First-principles data

HSE06 gives the Ir-Ni-Cu-Al compound Ir2NiCuAl6 [Amm2] (remark: doubtful: it includes the strain energy of another functional's geometry) a formation energy of -0.67 eV atom⁻¹.
PET-OMat-S (machine-learned potential) predicts that Fe6CoGe (iron cobalt germanide) [P4/mmm] has a formation energy of -0.05 eV atom⁻¹.
HSE06 predicts that GaBP2 [R3m] (remark: doubtful: it includes the strain energy of another functional's geometry) has a formation energy of -0.22 eV atom⁻¹.
r2SCAN predicts that SrCaPt2O6 (strontium calcium platinum oxide) [C2/m] has a formation energy of -1.75 eV atom⁻¹.
MACE-MPA-0 (machine-learned potential) predicts that RbInI4O12 [C2] has a formation energy of -0.88 eV atom⁻¹.
SevenNet-0 (machine-learned potential) gives Ga7P6Sb [R3m] a formation energy of -0.36 eV atom⁻¹.
r²SCAN+rVV10 gives Pb3SeO6 [R-3] a formation energy of -1.10 eV atom⁻¹.
PET-MAD-S 1.6 (machine-learned potential) predicts that TaNb2VN4 (tantalum niobium vanadium nitride) [Pmm2] has a formation energy of -1.35 eV atom⁻¹.
PBEsol gives SrMnO3 [R-3c] (remark: not the ground state) a formation energy of -2.34 eV atom⁻¹.
PBEsol gives the Ba-Cu-Sn compound BaCuSn3 [I4mm] a formation energy of -0.46 eV atom⁻¹.
HSE06 gives C2H6Zn [P21/c] (remark: doubtful: it includes the strain energy of another functional's geometry) a formation energy of -0.08 eV atom⁻¹.
rVV10 gives C2H8Cl2N4S2Zn [P-1] a formation energy of -0.44 eV atom⁻¹.